Simulation summary

With transition-state theory on ωB97M-V//r2SCAN+rVV10, we obtain for the reaction Mo(CO)6 → Mo(CO)5* + CO on chlorinated monoclinic HfO₂(1̄11) surface with 2.3 terminal and 6.9 bridging Cl atoms per nm² (1.31 nm² supercell, gas pressure 10 Pa) (remark: not checked against measurements; includes the strain of a crowded layer) an Arrhenius activation energy for desorption of the gaseous product at 250 °C of 0.09 eV and a log10 of the first-order rate constant for desorption of the gaseous product in s⁻¹ at 250 °C of 12.8. With transition-state theory on rev-vdW-DF2//r2SCAN+rVV10, we obtain for the reaction O-H* + HfCp(NMe2)3 → O-Hf(C5H5)(NMe2)2* + HNMe2 (HfCp(NMe2)3 = (cyclopentadienyl)tris(dimethylamido)hafnium) at a full inhibitor layer of (dimethylamino)dimethyl(octyl)silane (bound by SiMe2(nOct)(NMe2) + H* → SiC10H23* + C2H7N; 2.8 per nm²), less one molecule per cell, on amorphous SiO₂ surface bearing 4.1 OH groups per nm² (1.45 nm² supercell, gas pressure 10 Pa) (remark: not checked against measurements; an unconfirmed saddle; one patch of a glass that a learned potential made; the reference layer relaxed to a lower form; the slab has a lower form; with estimated vibrations) an Arrhenius activation energy E_a with the adsorbed state as initial state, T = 250 °C of 1.12 eV, a decadic logarithm of the rate coefficient in s⁻¹ for reaction out of the adsorbed state at 250 °C of -1.6, a log10 k_r (reverse reaction, k_r in s⁻¹) at 250 °C of 6.6 and a log10 of the reaction probability per surface collision at 250 °C of -14.3. Calculations on the reaction [C2H3O2]* + CoCp(CO)2 → [C2H3O2]Co(C5H5)(CO)* + CO (CoCp(CO)2 = dicarbonyl(cyclopentadienyl)cobalt) at a full inhibitor layer of acetic acid (bound by AcOH → C2H3O2* + ½ H2; 7.6 per nm²), less one molecule per cell, on clean (0001) surface of ruthenium (1.57 nm² supercell, gas pressure 10 Pa) with transition-state theory on r2SCAN+rVV10 (remark: not checked against measurements; its electronic state is in doubt; with estimated vibrations) yield a log10 of the first-order pre-exponential factor for reaction of the adsorbed species in s⁻¹ at 250 °C of 11.6. Calculations on WOCl4 adsorbed on a full inhibitor layer of butanethiol (bound by BuSH → C4H9S* + ½ H2; 5.6 per nm²), less one molecule per cell, on clean TiN(100) (surface cell area 1.78 nm²) with optB88-vdW//r2SCAN+rVV10 (remark: not checked against measurements; it binds more strongly between the inhibitors; the adsorbed precursor is ionized, so this holds only at about one per cell; the reference layer relaxed to a lower form) yield a molecular adsorption energy (negative if bound) of -1.05 eV.